1. vapor-phase ligand metathesis of AlCl3 with SiH(CH3)3 giving AlHCl2 and SiCl(CH3)3: PBE0-D3(BJ)//ωB97X-D3(BJ) (remark: not checked against measurements) enthalpy of reaction at 298 K 29.6 kJ mol⁻¹
2. the gas-phase oxidative addition Ir(acac) + NH3 → IrH(acac)(NH2), acac: acetylacetonate: PBE0-D3(BJ)//ωB97X-D3(BJ) (remark: the same calculation in ωB97M-V missed its lab check on activation energies) enthalpy barrier at 298 K with respect to the free reactants on the singlet potential energy surface -75.6 kJ mol⁻¹
3. amorphous In-Zn oxide (In:Zn = 1:5), O atom (bonded to 1 In and 3 Zn; 3.08 Å from the defect) at an O vacancy holding one H (charge -1; as H on metal; the missing O was bonded to 4 Zn; nearest metals Zn at 1.8 Å, Zn at 1.9 Å, Zn at 2.1 Å, Zn at 2.7 Å and Zn at 3.1 Å): HSE06 on r2SCAN geometries (remark: such values missed their lab check; a learned potential made the glass; it may ionize in a larger cell; metals trap two of the electrons, and in HSE06 such forms are almost never as stable as charge +1) oxygen-17 quadrupolar coupling C_Q 5.96 MHz
4. gaseous GaF2Br, name: bromodifluorogallium: ωB97M-V without VV10//ωB97X-D3(BJ) μ 1.54 D